First-principles data

Crystal & Space group & System & Theory & Mean atomic volume [A^3/atom] \\
\hline
B$_2$NP & #187 & under 1 GPa & PET-OMat-S+D3(BJ) (machine-learned potential) & 12.5 \\